DFT results

With r²SCAN+rVV10, we obtain for Ba₂TbInS₅ in Cmc2₁, orthorhombic a nearest neighbours (In–S) of 2.40 Å, a nearest neighbours (Tb–S) of 2.64 Å and a nearest neighbours (Ba–S) of 3.14 Å.

With r²SCAN+rVV10, we obtain for Na₂CaPuBr₈ in P2/m, monoclinic a sizes of spin moments (with spin-orbit coupling, Pu) of 3.83 μB and a net spin moment (with spin-orbit coupling) of 3.86 μB per formula unit.